First-principles data

[DFT (r2SCAN)] VW6O12 [R3]: calculated energy gap = 0.53 eV
[strained cells' stresses (r2SCAN)] sulvanite-type copper vanadium selenide, temperature: 300, bands: hse06, carriers: electrons, doping: 19: longitudinal (P-wave) modulus fed into AMSET = 71 GPa
[r2SCAN+rVV10] strontium calcium yttrium oxide Sr6Ca2YO9 [P-3m1]: mass density = 4.91 g/cm3, energy above the lowest-energy combination of other phases = 56 meV per atom, cohesive energy = 5.64 eV per atom, Fermi-level density of states = 0.08 per eV per atom
[r2SCAN with the gap of HSE06, with independent particles] ordered PtSe0.25S0.75 [P-42m], gap: HSE06: film thickness required to reach an optical density of 3 at 193 nm = 75 nm, film n at 193 nm = 2.24, Im(ñ) of the film at 193 nm = 1.38